Calculated properties

Formula	Symmetry	System	Method	Remark	Result	measured
K2TaNbO6	Pmm2, orthorhombic	1 + 1 superlattice	PBE	-	V/N 13.2 Å3/atom	-
ZrTiCl8	P-1, triclinic	2 + 2 superlattice	PBE+D3(BJ)	-	V/N 26.0 Å3/atom	-
NbVW2Ge4Si4	Pmma, orthorhombic	2 + 2 superlattice	PBE	-	calculated VBM–CBM gap 0.00 eV	-
niobium disulphide	-	2D sheet	r2SCAN	doubtful: it includes the strain energy of another functional's geometry	enthalpy of formation -1.21 eV per atom	-
BP	-	sheet, two layers, parallel, B over B	r2SCAN+rVV10	-	ionisation energy 4.99 eV	-
CoNiSi2Ge2	P4/mmm, tetragonal	2 + 2 superlattice	PBE	-	ρ 6.210 g/cm³; average nearest-neighbor distance 2.384 angstrom; lattice parameter a 3.914 angstrom; lattice parameter c 11.14 angstrom; mean Si–neighbor distance (4 nearest neighbors) 2.346 angstrom; mean Ge–neighbor distance (4 nearest neighbors) 2.460 angstrom	-
Li2Mg2BiAs	P4mm, tetragonal	1 + 1 superlattice	LDA	doubtful: it includes the strain energy of another functional's geometry	enthalpy of formation -0.54 eV per atom	-
iron monoboride	Pnma, orthorhombic	-	PBEsol	-	magnetization M 0.55 Bohr magnetons per atom	saturation moment per atom = 0.56 μB (extrapolated to 0 K)
Ti2Sn	P63/mmc, hexagonal	-	RPBE	-	density of states within about 0.4 eV of the Fermi energy 0.875 states/eV per atom	-
SnMgSiGeN4	Cm, monoclinic	1 + 1 superlattice	r2SCAN	-	me* 0.60 m_0	-
NaCl-type calcium telluride	-	-	LDA	-	hole eff. mass (directional harmonic avg.) 0.301 m_0	-
BiSbS3	-	2D sheet	PBE+D3(BJ)	doubtful	electron affinity 5.23 eV	-
CuI	-	sheet, two layers, parallel, I over Cu	PBE+D3(BJ)	-	lattice parameter a 4.082 angstrom; average nearest-neighbor distance 2.593 angstrom; thickness excluding van der Waals radii 10.96 angstrom; vertical separation of the two layer centers 7.110 angstrom	-
Mn2CoNiSi2	P-6m2, hexagonal	1 + 1 superlattice	LDA	-	density of states within about 0.4 eV of the Fermi energy 0.843 states/eV per atom; degree of spin polarisation around EF -21.61 %; largest local spin magnetic moment μ_spin 1.797 Bohr magnetons	-
HfWN2	P-3m1, trigonal	-	PBEsol	-	density of states within about 0.4 eV of the Fermi energy 0.278 states/eV per atom	-
cadmium(II) chloride	-	2D sheet	SCAN	doubtful: it includes the strain energy of another functional's geometry	enthalpy of formation -1.31 eV per atom	-
InGaAl2P4	Pm, monoclinic	1 + 1 superlattice	PBE+D3	-	hole eff. mass (directional harmonic avg.) 0.340 m_0	-
lead(II) bromide	-	2D sheet, two layers, turned 180°, Br over Pb	rev-vdW-DF2	-	lattice parameter a 4.402 angstrom; average nearest-neighbor distance 3.057 angstrom; thickness excluding van der Waals radii 9.732 angstrom; vertical separation of the two layer centers 6.331 angstrom	-
PdBrCl	R3m	1 + 1 superlattice	LDA	doubtful	density of states within about 0.4 eV of the Fermi energy 1.288 states/eV per atom	-
HfSnH4	R-3m, rhombohedral	-	PBEsol	-	V/N 10.9 Å3/atom	-
Al2PAs	R3m	-	MACE-MPA-0 (machine-learned potential)	-	c44 34.74 GPa; ν_VRH 0.312; calculated Vickers hardness (empirical relation) 5.891 GPa; longitudinal acoustic velocity (polycrystalline average) 6.874 km/s; transverse sound velocity vt of the polycrystalline aggregate 3.591 km/s; θD from elastic constants 427.3 K	-
MoReS2Te2	Cm, monoclinic	-	PBE+D3(BJ)	-	ρ 8.341 g/cm³; average nearest-neighbor distance 2.492 angstrom; lattice parameter a 12.93 angstrom; unit cell dimension b 3.267 angstrom; lattice parameter c 5.736 angstrom; β (conventional cell) 98.66 °	-
Sb2Se2Te	-	sheet, two layers, turned 180°, Se over Se	PBE+D3(BJ)	-	lattice parameter a 4.084 angstrom; average nearest-neighbor distance 2.906 angstrom; thickness excluding van der Waals radii 16.77 angstrom; vertical separation of the two layer centers 9.792 angstrom	-
MoSeTe	-	2D sheet, two layers, turned 180°, Te over Se	r2SCAN	-	calculated VBM–CBM gap 0.78 eV	-
Nb6InPt	Pm-3, cubic	1 + 1 superlattice	PBEsol	-	V/N 17.5 Å3/atom	-
AgGaSTe	P3m1, trigonal	-	PBE	-	calculated VBM–CBM gap 0.00 eV	-
orthorhombic iron(II) disulfide	-	-	HSE06	-	calculated VBM–CBM gap 2.08 eV	-
WSeTe	-	2D sheet, two layers, parallel, Te over a hollow	PBE+D3(BJ)	doubtful	ionisation energy 5.27 eV	-
TaNbO4F2	P4/mmm, tetragonal	1 + 1 superlattice	PBEsol	doubtful	hole eff. mass (directional harmonic avg.) 1.752 m_0	-
TiRuPtCu	Pmmm	-	SevenNet-l3i5 (machine-learned potential)	doubtful: it relaxed to a cell whose proportions differ from the given one's by over 8%	θD from elastic constants 303.2 K	-
ZrSi2CGe2	Imm2, orthorhombic	-	PBEsol	-	enthalpy of formation 0.10 eV per atom	-
LiCdB2	P-3m1, trigonal	2 + 2 superlattice	PBE	-	density of states within about 0.4 eV of the Fermi energy 0.178 states/eV per atom	-